Calculated properties

indium gallium aluminum nitride InGa4AlN6 in R3
functional: PET-OMat-S+D3(BJ) (machine-learned potential)
lowest zone-centre optic mode frequency (negative when imaginary): 126.3 cm-1

ordered PbS0.5Se0.5 in P4/mmm, uniaxial strain ε = +1% along [001]
functional: TPSS
lowest zone-centre optic mode frequency (negative when imaginary): -29.71 cm-1

beryllium chloride BeCl2 in Ibam, lattice parameters set to BeBr2 values
functional: MACE-MPA-0+D3(BJ) (machine-learned potential)
lowest zone-centre optic mode frequency (negative when imaginary): 47.81 cm-1

trigonal Te in P3121, at 1.5 GPa
functional: PBE+rVV10L
lowest zone-centre optic mode frequency (negative when imaginary): 80.06 cm-1

magnesium yttrium selenide MgY2Se4 in P-6m2
functional: PBE
lowest zone-centre optic mode frequency (negative when imaginary): 32.00 cm-1
mean high-frequency relative permittivity: 5.565
n_avg (long-wavelength limit, mean over directions): 2.359

ordered Hf0.5Ti1.5CN in Pmm2
functional: PET-OMAD-S (machine-learned potential)
lowest zone-centre optic mode frequency (negative when imaginary): 164.6 cm-1

ordered Cd0.5Zn0.5O in R3m, +3% equibiaxial strain in (10-10), other strain components zero
functional: PBE
lowest zone-centre optic mode frequency (negative when imaginary): 70.45 cm-1

ordered Sc0.75Al0.25N in Cmmm, -1.6% isotropic strain within the (001) plane
functional: PBEsol
lowest zone-centre optic mode frequency (negative when imaginary): 199.9 cm-1

V2MoRu intermetallic in Fm-3m, pressure: 3 GPa
functional: WC
lowest zone-centre optic mode frequency (negative when imaginary): 207.0 cm-1

In3GaP4 in P-4m2, -0.8% biaxial strain in the (001) plane
functional: MACE-MPA-0+D3(BJ) (machine-learned potential)
lowest zone-centre optic mode frequency (negative when imaginary): 60.34 cm-1

iridium cobalt silicide IrCoSi4 in P4/mmm
functional: PET-OMat-S (machine-learned potential)
lowest zone-centre optic mode frequency (negative when imaginary): 132.5 cm-1

orthorhombic W2C, uniaxial strain ε = +1.6% along [001]
functional: PBEsol
lowest zone-centre optic mode frequency (negative when imaginary): 100.9 cm-1

In2PAs in R3m
functional: GFN1-xTB (tight binding)
lowest zone-centre optic mode frequency (negative when imaginary): 17.29 cm-1

Na2Ta2O3S3 in R3
functional: SevenNet-l3i5 (machine-learned potential)
lowest zone-centre optic mode frequency (negative when imaginary): -54.91 cm-1

Sc6InN7 in Immm
functional: PET-MAD-S 1.6 (machine-learned potential)
lowest zone-centre optic mode frequency (negative when imaginary): 112.0 cm-1

ordered Mg0.5Cd0.5S in R3m
functional: PBEsol
lowest zone-centre optic mode frequency (negative when imaginary): 58.11 cm-1

ordered AlTe0.5Se0.5 in R3m
functional: PET-MAD-S 1.6+D3(BJ) (machine-learned potential)
lowest zone-centre optic mode frequency (negative when imaginary): 57.95 cm-1

Al2NP in R3m, -3% biaxial strain in the (0001) plane
functional: LDA
lowest zone-centre optic mode frequency (negative when imaginary): 144.9 cm-1

Cs2FBr in Fm-3m
functional: r²SCAN
remark: doubtful
lowest zone-centre optic mode frequency (negative when imaginary): -44.98 cm-1

Mg2AsI in R3m
functional: vdW-DF
lowest zone-centre optic mode frequency (negative when imaginary): 32.50 cm-1

zinc aluminum selenide ZnAl2Se4, freestanding sheet
functional: MACE-MPA-0 (machine-learned potential)
lowest zone-centre optic mode frequency (negative when imaginary): 27.22 cm-1

BaZrPt4 intermetallic in F-43m
functional: PET-OMat-S (machine-learned potential)
lowest zone-centre optic mode frequency (negative when imaginary): -43.98 cm-1

tin oxide SnO in Pmn2_1, +1.2% isotropic strain within the (010) plane
functional: rVV10
lowest zone-centre optic mode frequency (negative when imaginary): 94.53 cm-1

ordered In0.5Al0.5Sb in P3m1
functional: PBEsol
lowest zone-centre optic mode frequency (negative when imaginary): 34.92 cm-1